1. Hf4 Sc4 Zr1 (space group C2/m): r2SCAN Im ε_inter at ħω = 0.5 eV 49, Im ε_inter at ħω = 0.75 eV 48, Im ε_inter at ħω = 1 eV 42, Im ε_inter at ħω = 1.25 eV 32, Im ε_inter at ħω = 1.5 eV 25, Im ε_inter at ħω = 2 eV 22
2. Mg4 N8 Ta3 Ti1 (space group R-3m): r2SCAN Im ε_inter at ħω = 3 eV 7.1, Im ε_inter at ħω = 5 eV 3.0
3. Au1 C2 La2 (space group C2/c): r2SCAN Im ε_inter at ħω = 0.5 eV 30, Im ε_inter at ħω = 0.75 eV 33, Im ε_inter at ħω = 1 eV 24, Im ε_inter at ħω = 1.25 eV 17, Im ε_inter at ħω = 1.5 eV 13, Im ε_inter at ħω = 2 eV 10
4. Au4 Sc2 Zn2 Zr1 (space group Amm2): r2SCAN Im ε_inter at ħω = 3 eV 11, Im ε_inter at ħω = 5 eV 8.6
5. Al2 Sr3 Zn9 (space group Immm): r2SCAN Im ε_inter at ħω = 0.5 eV 87, Im ε_inter at ħω = 0.75 eV 75, Im ε_inter at ħω = 1 eV 55, Im ε_inter at ħω = 1.25 eV 35, Im ε_inter at ħω = 1.5 eV 30, Im ε_inter at ħω = 2 eV 21
6. Au1 Cu2 Rh1 (space group P4/mmm): r2SCAN Im ε_inter at ħω = 0.5 eV 72, Im ε_inter at ħω = 0.75 eV 49, Im ε_inter at ħω = 1 eV 41, Im ε_inter at ħω = 1.25 eV 42, Im ε_inter at ħω = 1.5 eV 33, Im ε_inter at ħω = 2 eV 24
7. Ag1 Al1 Au2 Te4 (space group I-42m): r²SCAN+rVV10 Im ε_inter at ħω = 3 eV 3.6, Im ε_inter at ħω = 5 eV 9.8
8. B1 Ir1 Ru2 Zr1 (space group P4/mmm): r2SCAN Im ε_inter at ħω = 0.5 eV 20, Im ε_inter at ħω = 0.75 eV 20, Im ε_inter at ħω = 1 eV 20, Im ε_inter at ħω = 1.25 eV 13, Im ε_inter at ħω = 1.5 eV 10, Im ε_inter at ħω = 2 eV 15